Simulation summary

1. NH2-functionalized (101) face of α-cristobalite SiO2 (4.9 groups/nm²), band of the twist of CH2 bonded to C and N (3 modes per cell) at the reacting site after the step N-H* + Hf(NEtMe)4 → N-Hf(NEtMe)3* + HNEtMe, 1.6 nm² cell: PBEsol (remark: not checked against measurements; one of several forms of this termination; the product may have lower forms) I_IR per cell (E ⊥ surface) 16 km/mol
2. low-density amorphous structure of InGaZnO4 at 5.24 grams per cubic centimetre, O atom (bonded to 1 In, 1 Ga and 1 Zn at 1.82 to 2.14 Å), defect-free, quenched sample 6: r²SCAN with semicore states (remark: such values missed their lab check; a learned potential made the glass) ¹⁷O NMR quadrupolar coupling parameter C_Q 5.28 MHz
3. hydroxylated m-HfO2(-111) (2.3 terminal OH/nm², 2.3 bridging OH/nm²), reaction O-H* + SiMe3(NMe2) → O-SiMe3* + HNMe2 (SiMe3(NMe2) = (dimethylamino)trimethylsilane), 1.31 nm² cell: optB88-vdW//r²SCAN+rVV10 (remark: not checked against measurements; the reference surface relaxed to a lower form) reaction energy with the products still adsorbed, referenced to the separated reactants -1.50 eV, reaction energy to the fully separated products, referenced to the separated reactants -1.09 eV, energy cost of desorbing the volatile by-product 0.41 eV
4. Cu in hcp Ru at the symmetric tilt grain boundary with boundary plane (11-24) and rotation axis [1-100], one solute atom per 0.65 nm²: r²SCAN (remark: this method missed its lab check) minimum segregation energy over all sites, relative to a substitutional site in bulk Ru (negative if bound) -0.60 eV
5. diamond cubic Si [Fd-3m], interstitial C next to interstitial H, charge 0, C1 symmetry, local vibrational mode: the highest of 7, mainly a stretch of C-H: r²SCAN KE(defect H)/KE(mode) 0.93, KE(defect C)/KE(mode) 0.07, angular deviation from ⟨110⟩ of the motion of the hydrogen atom in the defect 3 degrees